Calculated properties

1. isolated HfO2(011) slab of 5 cation layers cleaved from the bulk polar orthorhombic Pmn21 phase, indexed on a 3.4 × 5.1 × 3.8 Å cell, in-plane lattice relaxed, with areas as cut, bare, faces named by its polarization as cut: r2SCAN+rVV10 (remark: this method missed its lab check; the film left that phase as it relaxed, and what it became depends on the search) (d_1,2 − d_bulk)/d_bulk for cation planes numbered from the +P face 3.9 %, (d_2,3 − d_bulk)/d_bulk for cation planes numbered from the +P face 3.6 %, (d_3,4 − d_bulk)/d_bulk for cation planes numbered from the +P face 3.6 %, (d_4,5 − d_bulk)/d_bulk for cation planes numbered from the +P face 3.9 %